r²SCAN+U run on MnAl2AsO8 (Cmmm, no. 65) finished: number of electrons in occupied 3d states per Mn atom = 4.7, occupied Mn 3d band center relative to the Fermi level = -4.07 eV, number of electrons in occupied 3p states per Al atom = 0.6, occupied Al 3p band center relative to the Fermi level = -4.19 eV, number of electrons in occupied 4s states per As atom = 0.7, occupied As 4s band center relative to the Fermi level = -9.79 eV
DFT (r2SCAN) run on Sc2MnGa3 (Fmmm) finished: nearest-neighbour Mn–Ga distance = 2.51 angstrom, nearest-neighbour Sc–Ga distance = 2.97 angstrom
DFT (r2SCAN) run on HfCu2Zn4 (I4/mmm, no. 139) finished: volume per atom = 14 Å3/atom
r²SCAN+rVV10 run on C8H5FeNO2S (P21/m) finished: EFG tensor eigenvalue V_zz for N = -0.58 ×10²¹ V/m², η_Q(N) = 0.20, N quadrupolar coupling constant C_Q (absolute value) = 0.285 MHz, highest pure quadrupole resonance frequency of nitrogen = 0.228 MHz, EFG tensor eigenvalue V_zz for Fe = 9.12 ×10²¹ V/m², η_Q(Fe) = 0.37
DFT (r2SCAN) run on PuOs2 (Fd-3m, no. 227) finished: real part of the dielectric function at 633 nm = -15, ε″(633 nm) = 37
DFT (r2SCAN) run on YPtAu2 (I-4m2, no. 119) finished: resistivity–mean free path product along the worst axis = 17.9 ×10⁻¹⁶ Ω m²
DFT (r2SCAN) run on ScPd4Sn (C2/m, no. 12) finished: elastic constant C44 = 52.6 GPa, elastic constant C55 = 5.4 GPa, elastic constant C66 = 57.2 GPa, elastic constant C15 = 8.4 GPa, elastic constant C25 = -13.2 GPa, elastic constant C35 = -9.7 GPa
DFT (r2SCAN) run on La6Ti3S14 (P3, no. 143) finished: elastic constant C11 = 104 GPa, elastic constant C12 = 38.7 GPa, elastic constant C13 = 50.0 GPa, elastic constant C33 = 80.0 GPa, elastic constant C44 = 32.9 GPa, elastic constant C14 = 2.0 GPa
DFT (r2SCAN) run on ZrAuSn2 (P4/nmm, no. 129) finished: elastic constant C11 = 153 GPa, elastic constant C12 = 82.4 GPa, elastic constant C13 = 78.3 GPa, elastic constant C33 = 141 GPa, elastic constant C44 = 47.8 GPa, elastic constant C66 = 56.9 GPa
hybrid DFT (HSE06) run on K2MgPb (Cmcm) finished: calculated band gap = 0.0 eV
DFT (r2SCAN) run on KGa2VO6 (C2/c) finished: energy separation ΔE to the next valence band = 0.00 eV
DFT (r2SCAN) run on ZrNi6Ga (P4/mmm, no. 123) finished: d ln μ/d ln V of the magnetic moment μ = 1.81, bulk modulus B = 195 GPa